| Crystal | Space group | System | Theory | Result | experiment |
|---|---|---|---|---|---|
| TcOF₅ | Pna2₁, no. 33 | - | r²SCAN+rVV10 with independent particles and HSE06's gap | ε_∞ (IPA) 3.86; Abbe number (ν_d) 15.7; spread of the absorption onset energy E_onset between polarisations 0.03 eV; linear absorption coefficient at a wavelength of 589 nm 0.00 per μm | - |
| ZnBa₂As₂ | Ibam, no. 72 | - | r²SCAN with independent particles and r²SCAN's gap | ε_∞ (IPA) 9.73; spread of the absorption onset energy E_onset between polarisations 0.13 eV | - |
| Cd₃Li₂SiAs₄ | C2, no. 5 | - | r²SCAN with independent particles and r²SCAN's gap | ε_∞ (IPA) 11.90; spread of the absorption onset energy E_onset between polarisations 0.11 eV | - |
| corundum-type In2O3 | R-3c | - | r²SCAN with independent particles and G0W0's gap | ε_∞ (IPA) 3.97 | In2O3 (Ia-3): electronic permittivity = 3.95 |
| AgGeF₅ | I4̄, no. 82 | - | an independent-particle absorption spectrum (r²SCAN+rVV10, shifted to HSE06's gap) | ε_∞ (IPA) 2.27; Abbe number (ν_d) 64.4; spread of the absorption onset energy E_onset between polarisations 0.73 eV; theoretical blueshift of the optical absorption onset from the electronic band gap 0.54 eV | - |
| ZrOTe | P4/nmm, no. 129 | - | r²SCAN with independent particles and r²SCAN's gap | ε_∞ (IPA) 10.60; spread of the absorption onset energy E_onset between polarisations 0.44 eV | - |
| AlCuSi₂As₄ | I4̄, no. 82 | gap: HSE06, wavelength: 589, thickness: 500 | r²SCAN with independent particles and HSE06's gap | ε_∞ (IPA) 11.20 | - |
| ScKO₂ | R3̄m, no. 166 | - | r²SCAN+rVV10 with independent particles and HSE06's gap | ε_∞ (IPA) 3.44; Abbe number (ν_d) 41.8; spread of the absorption onset energy E_onset between polarisations 0.01 eV; theoretical maximum solar cell efficiency for a film 500 nm thick 0.0 %; linear absorption coefficient at a wavelength of 589 nm 0.00 per μm | - |
| KAsP₂O₈ | P3̄, no. 147 | - | r²SCAN with independent particles and HSE06's gap | ε_∞ (IPA) 2.68; Abbe number (ν_d) 55.1; spread of the absorption onset energy E_onset between polarisations 0.16 eV; linear absorption coefficient at a wavelength of 589 nm 0.00 per μm | - |
| MgRa₂Cl₆ | Fm3̄m, no. 225 | gap: HSE06, wavelength: 589, thickness: 500 | r²SCAN+rVV10 with independent particles and HSE06's gap | ε_∞ (IPA) 3.27 | - |
| TiLi₅P₃ | C2/m, no. 12 | - | an independent-particle absorption spectrum (r²SCAN+rVV10, shifted to HSE06's gap) | ε_∞ (IPA) 7.46; static birefringence Δn (IPA) 0.253; static refractive index in the independent-particle approximation 2.73; spread of the absorption onset energy E_onset between polarisations 0.12 eV; theoretical blueshift of the optical absorption onset from the electronic band gap 0.33 eV | - |
| LiPN₂ | I4̄2d, no. 122 | - | an independent-particle absorption spectrum (r²SCAN, shifted to HSE06's gap) | ε_∞ (IPA) 3.87; static birefringence Δn (IPA) 0.015; static refractive index in the independent-particle approximation 1.97; Abbe number (ν_d) 50.3; spread of the absorption onset energy E_onset between polarisations 0.36 eV; theoretical blueshift of the optical absorption onset from the electronic band gap 1.10 eV | - |
| HfBa₃S₅ | P4/mmm, no. 123 | - | r²SCAN+rVV10 with independent particles and HSE06's gap | ε_∞ (IPA) 5.65; spread of the absorption onset energy E_onset between polarisations 1.01 eV; theoretical maximum solar cell efficiency for a film 500 nm thick 17.0 %; linear absorption coefficient at a wavelength of 589 nm 2.43 per μm | - |
| ordered Ge₀.₅Si₀.₅P | P3m1, no. 156 | - | r²SCAN+rVV10 with independent particles and HSE06's gap | ε_∞ (IPA) 9.52; spread of the absorption onset energy E_onset between polarisations 0.05 eV; theoretical maximum solar cell efficiency for a film 500 nm thick 2.9 %; linear absorption coefficient at a wavelength of 589 nm 0.00 per μm | - |
| LiIn2P2 | R-3m | - | r²SCAN+rVV10 with independent particles and r²SCAN+rVV10's gap | ε_∞ (IPA) 10.39; spread of the absorption onset energy E_onset between polarisations 0.50 eV | - |
| CsSiBr₃ | R3m, no. 160 | - | r²SCAN+rVV10 with independent particles and r²SCAN+rVV10's gap | ε_∞ (IPA) 5.45; spread of the absorption onset energy E_onset between polarisations 0.16 eV | - |
| Cu₃NaS₂ | Fd3̄m, no. 227 | - | an independent-particle absorption spectrum (r²SCAN, shifted to HSE06's gap) | ε_∞ (IPA) 6.58; static birefringence Δn (IPA) 0.000; static refractive index in the independent-particle approximation 2.56; spread of the absorption onset energy E_onset between polarisations 0.00 eV; theoretical blueshift of the optical absorption onset from the electronic band gap 0.44 eV | - |
| BiNH₂S | Immm, no. 71 | - | r²SCAN with independent particles and optB86b-vdW's gap | ε_∞ (IPA) 12.63; spread of the absorption onset energy E_onset between polarisations 0.93 eV | - |
| MgLi₂GeS₄ | I4̄, no. 82 | gap: own, wavelength: 589, thickness: 500 | r²SCAN with independent particles and r²SCAN's gap | ε_∞ (IPA) 4.56 | - |
| PdNaKTe₂ | Cmc2₁, no. 36 | gap: own, wavelength: 2000, thickness: 500 | r²SCAN with independent particles and r²SCAN's gap | ε_∞ (IPA) 8.66 | - |
| K2Cd(SeO3)2 | R-3m | - | r²SCAN with independent particles and HSE06's gap | ε_∞ (IPA) 3.14; Abbe number (ν_d) 39.5; spread of the absorption onset energy E_onset between polarisations 0.11 eV; linear absorption coefficient at a wavelength of 589 nm 0.00 per μm | - |
| SrK₆O₄ | P4̄3m, no. 215 | - | r²SCAN with independent particles and HSE06's gap | ε_∞ (IPA) 2.74; Abbe number (ν_d) 16.9; spread of the absorption onset energy E_onset between polarisations 0.00 eV; theoretical maximum solar cell efficiency for a film 500 nm thick 0.8 %; linear absorption coefficient at a wavelength of 589 nm 0.00 per μm | - |
| K₂SiAs₂ | Ibam, no. 72 | - | r²SCAN+rVV10 with independent particles and r²SCAN+rVV10's gap | ε_∞ (IPA) 6.57; spread of the absorption onset energy E_onset between polarisations 0.39 eV | - |
| InCdAsS | R3m, no. 160 | - | r²SCAN+rVV10 with independent particles and r²SCAN+rVV10's gap | ε_∞ (IPA) 8.81; spread of the absorption onset energy E_onset between polarisations 0.46 eV | - |